electron-attachment-induced dissociation of gaseous ZrBr into Zr⁻ and a neutral bromine atom was studied in CCSD(T)//ωB97X-D3(BJ) (remark: not checked against measurements; includes a large, rough spin-orbit shift; a ground state's spin is unsure; an atom's spin-orbit lowering may be too small), where its thermodynamic threshold (T = 0 K) equals 3.51 eV.
the gas-phase dissociative ionization e⁻ + SiOFBr → SiOF + Br⁺ + 2 e⁻ was studied in PBE0-D3(BJ)//ωB97X-D3(BJ) (remark: not checked against measurements), where its thermodynamic threshold (T = 0 K) equals 15.38 eV.